Computed values

Within r2SCAN on HSE06 geometries, a defect pair of H in an interstitial position and Ge at the Si position in quartz (silicon(IV) oxide) (P3_221, #154) (charge 0, spin 1/2, about C1 symmetry, nucleus: O with 2 Si at 1.61 to 1.62 Å, 3.25 Å from the atom with the most spin) (remark: this charge is never the stable one) is found to have a ¹⁷O quadrupole coupling constant of -5.14 MHz and a Voronoi atomic spin population ρ of 0.016 electrons.
Within HSE06 hybrid DFT, a defect pair of N in an interstitial position and N in an interstitial position in monoclinic hafnium dioxide (charge +1, spin 1/2, about C1 symmetry, nucleus: O with 3 Hf at 2.04 to 2.12 Å, 2.53 Å from the atom with the most spin) (remark: this charge is never the stable one; the sign means little, as η is near 1) is found to have a ¹⁷O quadrupole coupling constant of -0.95 MHz and an asymmetry of the EFG tensor of 0.90.
Within PBEsol on HSE06 geometries, N in an interstitial position in sapphire (aluminium oxide) (charge +2, spin 1/2, about C1 symmetry, nucleus: O with 4 Al at 1.87 to 1.93 Å, 2.28 Å from the atom with the most spin) (remark: a lower, rearranged state exists; the sign means little, as η is near 1) is found to have a ¹⁷O quadrupole coupling constant of -2.40 MHz.